Calculated properties

DFT-r2SCAN run on Y6Ga2Al (P-62m), (10-10) surface, 20.2 Å film finished: surface energy per unit area = 1.00 J/m2
DFT-PBEsol run on In3AsS3 (Cm), (010) surface, 4.0 Å film finished: surface energy per unit area = 0.30 J/m2
PET-OMAD-S (machine-learned potential) run on Mg2Cd3Te5 (C2), (100) surface, 15.3 Å film finished: surface energy per unit area = 0.52 J/m2
r²SCAN+D3(BJ) run on Nb2V2CN3 (P3m1), (11-20) surface, 4.3 Å film (remark: doubtful: it includes the strain energy of another functional's geometry) finished: surface energy per unit area = 3.23 J/m2
HISS run on HfTa3C2As2 (P3m1), (11-20) surface, 5.0 Å film (remark: doubtful: it includes the strain energy of another functional's geometry) finished: surface energy per unit area = 2.54 J/m2
HISS run on Co3Zn (R-3m), (11-20) surface, 5.0 Å film (remark: doubtful: it includes the strain energy of another functional's geometry) finished: surface energy per unit area = 1.69 J/m2
DFT-PBEsol run on CaYAgAl (F-43m), (110) surface, 7.7 Å film finished: surface energy per unit area = 0.97 J/m2
HSE12s run on Ta2NbRu2Cu (P4mm), (110) surface, 8.5 Å film (remark: doubtful: it includes the strain energy of another functional's geometry) finished: surface energy per unit area = 2.33 J/m2
DFT-r2SCAN run on Sc2IrAl (P4/mmm), (110) surface, 7.0 Å film finished: surface energy per unit area = 1.55 J/m2
HISS run on Pd2AgZn6 (P-62m), (10-10) surface, 19.2 Å film (remark: doubtful: it includes the strain energy of another functional's geometry) finished: surface energy per unit area = 1.23 J/m2
DFT-PBEsol run on In2Ga3AsSb4 (Imm2), (010) surface, 8.8 Å film finished: surface energy per unit area = 0.52 J/m2
r²SCAN+rVV10 run on PbSnSTe (Cm), (010) surface, 8.6 Å film finished: surface energy per unit area = 0.36 J/m2